We ran DFT-PBE on InBO$_{3}$ (indium orthoborate) in Pmmn and found that its lowest Γ-point phonon frequency excluding acoustic modes (imaginary reported as negative) is 49.15 cm^-1.
When Co$_{2}$PtNi$_{2}$ in R3m (-1.2% equibiaxial strain in (0001)) is calculated with PET-OMat-S (machine-learned potential), the mean atomic volume is 11.9 Å^3/atom.